First-principles data

wz-AlN:Be,Sn with 12.5% Be and 12.5% Sn as percentages of all cation sites, stress-free, one quasi-random Al36Be6Sn6N48 cell
functional: LDA
longitudinal sound speed along c at open circuit: 9.57 km/s

monoclinic hafnia (P21/c), O-site P, on the 4e site with 3 Hf + 1 O neighbours at a mean 2.19 Å, with the pure elements as reservoirs
functional: HSE
remark: an unsure finite-size correction; not checked against measurements
formation energy with Fermi level at valence band top (charge +5): -5.90 eV

gaseous RhCp(cod)⁺, doublet, cation of: (1,5-cyclooctadiene)(cyclopentadienyl)rhodium
functional: ωB97X-D3(BJ)
zero-point energy: 7.368 eV

gas-phase dissociation SiI(NMe2)2 → Si(NMe2)2 + I
functional: ωB97M-V//ωB97X-D3(BJ)
remark: not checked against measurements
bond dissociation energy at 0 K: 1.32 eV

gas-phase reaction Co(dmap)3 → Co(dmap)2 + dmap, dmap: 1-dimethylamino-2-propoxo
functional: ωB97M(2)//PBE0-D3(BJ)
remark: not checked against measurements; a ground state's spin is unsure
bond dissociation enthalpy at 298 K: 163.2 kJ/mol

hydroxylated monoclinic ZrO2(-111) with 2.3 terminal OH, 2.3 bridging OH and 2.3 H2O per nm², with AlCl3 adsorbed, coverage 0.75 per nm², intact
functional: HSE06-D3//r2SCAN+rVV10
remark: not checked against measurements; distant slab atoms move, so it may depend on the cell's size; counts from the monomer, though the vapour can be largely dimers; a bond of the surface opens
adsorption energy (negative if bound): -3.73 eV

clean surface of InGaZnO4 in the amorphous phase, surface Zn atom (bonded to 3 O, and to N of the adsorbate; 1.5 Å below the adsorbate-free surface's top heavy atom) beside intact adsorbed trisilylamine, coverage 0.86 per nm²
functional: r2SCAN ΔSCF on r2SCAN+rVV10 geometries
remark: its lab check passed, but had no case like this; one small patch, and a learned potential made the glass; at best metastable, as a reacted form is lower
core-level Zn 2p3/2 binding-energy shift (relative to the substrate's own line): 0.28 eV
initial-state part of the Zn 2p3/2 shift (relative to the substrate's own line): 0.31 eV
final-state (screening) part of the Zn 2p3/2 shift (relative to the substrate's own line): -0.03 eV

O solute at the 52.2° asymmetric (3 -4 0)/(2 -11 10) boundary, Σ75, in FCC Cu, lowest arrangement found, 8.34 solute atoms per nm²
functional: PBEsol + Landauer transport
remark: the same calculation in r2SCAN missed its lab check on pure metals' clean boundaries; a lower structure may exist
specific resistance added to the clean boundary's: 1.442 fΩ m²
specific resistance: 1.64 fΩ m²
mean electron reflection probability: 65.7 %
Landauer conductance per area: 0.4013 ×10¹⁵ S/m²